Task: estimate the PBEsol on r²SCAN+rVV10 geometries result for (001)-oriented monoclinic P21/c ZrO2 between two N-ended TiN(111) electrodes, short-circuited (8 cation planes thick, clamped to the polar phase's lattice, twofold axis a along the polar phase's long axis, rock-salt TiN strained to fit the film, abrupt single-domain model) (remark: not checked against measurements; the film didn't stay uniform, so its phase and any polarization are only the starting ones; an electrode reconstructed; an electrode reconstructed in the reference capacitor).
Answer: total energy of the capacitor minus that of its polar-film counterpart -26 meV per formula unit

Task: estimate the LDA on r²SCAN+rVV10 geometries result for a monoclinic P21/c Hf0.5Zr0.5O2 (001) film sandwiched between short-circuited Pt(110) electrodes (8 cation planes thick, ordered alloy, clamped to the polar phase's lattice, twofold axis a along the polar phase's long axis, fcc Pt strained to fit the film, abrupt single-domain model) (remark: not checked against measurements; the electrode is strained by up to 5.7%; an electrode reconstructed; an electrode reconstructed in the reference capacitor).
Answer: total energy of the capacitor minus that of its polar-film counterpart -26 meV per formula unit and interface and electrostatic-field part of the energy difference from the polar capacitor 0.14 J m⁻²

Q: What does RPBE on r²SCAN+rVV10 geometries give for a shorted capacitor of monoclinic (P21/c) HfO2 (001) between RuAl(110) electrodes (8 cation planes thick, clamped to the polar phase's lattice, twofold axis a along the polar phase's long axis, CsCl-type RuAl strained to fit the film, abrupt single-domain model) (remark: not checked against measurements)?
A: The total energy of the capacitor minus that of its polar-film counterpart is -93 meV per formula unit and the interface and electrostatic-field part of the energy difference from the polar capacitor is -0.16 J m⁻².

Q: What does LDA on r²SCAN+rVV10 geometries give for (001)-oriented monoclinic P21/c HfO2 between two O-ended IrO2(100) electrodes, short-circuited (8 cation planes thick, clamped to the polar phase's lattice, twofold axis a along the polar phase's long axis, rutile IrO2 strained to fit the film, abrupt single-domain model) (remark: not checked against measurements; the electrode is strained by up to 5.1%; an electrode reconstructed; the reference film became distorted at an interface)?
A: The total energy of the capacitor minus that of its polar-film counterpart is 3 meV per formula unit and the interface and electrostatic-field part of the energy difference from the polar capacitor is 0.47 J m⁻².